DFT results

Q: What does r²SCAN0 give for Hg$_2$ZnPbS$_4$ [No. 121] (remark: doubtful: it includes the strain energy of another functional's geometry)?
A: The mixing enthalpy with respect to I$\bar{4}$2m PbHg$_3$S$_4$ and I$\bar{4}$2m PbZn$_3$S$_4$ is -12.48 meV atom⁻¹.

Q: What does hybrid DFT (HSE06) give for HgZn$_2$PbS$_4$ [No. 121] (remark: doubtful: it includes the strain energy of another functional's geometry)?
A: The mixing enthalpy with respect to I$\bar{4}$2m PbHg$_3$S$_4$ and I$\bar{4}$2m PbZn$_3$S$_4$ is 9.044 meV atom⁻¹.